Task: estimate the transition-state theory on optB88-vdW//r2SCAN+rVV10 (no better than guessing on published processes) result for the initial uptake of MoCl5 after the inhibitor acetylacetone (enol) (100 Pa; a layer with a one-molecule gap in each cell wherever it stays) on bare Mo(110) vs. β-Si3N4(0001), σ(OH) = 6.0 nm⁻², σ(NH) = 6.0 nm⁻² (precursor at 10 Pa) (remark: r2SCAN+rVV10 missed its lab check on sticking probabilities; first steps on ideal surfaces, not a film's selectivity; the slab has a lower form; this approach missed its lab check on selectivity; uptake on Mo(110) may be too high; uptake on hydroxylated Si3N4 may be too high).
Answer: log10 of the uptake rate on Mo(110) over that on hydroxylated Si3N4 (400 °C) 4.2 and log10 of the uptake rate on Mo(110) over that on hydroxylated Si3N4 (550 °C) 4.2